First-principles data

We ran r2SCAN+U on pseudobrookite iron(III) titanate and found that its energy above the ground-state hull is 28 meV per atom and its volumetric mass density is 4.34 g/cc. As measured, it has a density of 4.406 g/cm³ (pseudobrookite, X-ray).
When GeNdPd2 [Pnma] is calculated with DFT-r2SCAN, the ħω_p (intraband, unscreened) is 2.30 eV, the minimum unscreened plasma energy over polarizations is 1.73 eV, the position of the lowest plasmon resonance is 12.45 eV, the quasi-static Q_LSPR (−ε_1/ε_2) at 633 nm is 0.01, the solar absorptivity of the opaque material is 46 % and the luminous transmittance T_lum for a 10 nm thin film is 24 %.
We ran r2SCAN+U on CrO8P2Tl [R-3] and found that its formation energy from the elements is -2.05 eV atom⁻¹.
We ran DFT-r2SCAN on GeLa6Zn23 [Fm-3m] and found that its formation energy from the elements is -0.35 eV atom⁻¹.
We ran r2SCAN+rVV10 on C11H10BF2IN2 [P-1] and found that its average C Bader charge is 0.14 e, its average H Bader charge is 0.07 e, its average B Bader charge is 2.43 e, its average N Bader charge is -1.53 e, its average I Bader charge is 0.13 e and its average F Bader charge is -0.86 e.
When Sc4Ni3Pt2 [C2/m] is calculated with DFT-r2SCAN, the imaginary part of the dielectric constant due to interband transitions at 3 eV is 13 and the imaginary part of the dielectric constant due to interband transitions at 5 eV is 11.
We ran DFT-r2SCAN on BNi6Zn2 [Fm-3m] and found that its local magnetic moment on Ni is 0.10 μ_B.
When CuGa2Ir2MgTi2 [P-4m2] is calculated with DFT-r2SCAN, the formation energy from the elements is -0.58 eV atom⁻¹.
We ran DFT-r2SCAN on Ga12InMg3 [P4/mmm] and found that its number of 4p electrons per gallium atom in filled states is 2.1 and its normalized first moment of the occupied Ga 4p projected density of states about E_F is -3.97 eV.
We ran DFT-r2SCAN on Au2Ba3Zn3 [Cmcm] and found that its ħω_p (intraband, unscreened) is 2.71 eV, its minimum unscreened plasma energy over polarizations is 1.99 eV, its position of the lowest plasmon resonance is 7.82 eV, its quasi-static Q_LSPR (−ε_1/ε_2) at 633 nm is 0.89, its solar absorptivity of the opaque material is 35 % and its luminous transmittance T_lum for a 10 nm thin film is 43 %.
We ran DFT-r2SCAN on Nb6Mo5Zn [Immm] and found that its shortest Nb–Mo bond length is 2.75 angstrom and its shortest Nb–Zn bond length is 2.81 angstrom.
When AgHgO4V [C2] is calculated with DFT-r2SCAN, the number of 4d electrons per silver atom in filled states is 9.9, the Ag 4d-band center vs. VBM (occupied states) is -1.72 eV, the number of 5d electrons per mercury atom in filled states is 9.8, the Hg 5d-band center vs. VBM (occupied states) is -5.73 eV, the number of 3d electrons per vanadium atom in filled states is 3.0 and the V 3d-band center vs. VBM (occupied states) is -3.87 eV.